First-principles data

[B3LYP] manganese zinc chloride MnZnCl4 (C2/m, no. 12), 2D sheet, 1 monolayer: electron affinity (EA) = 3.40 eV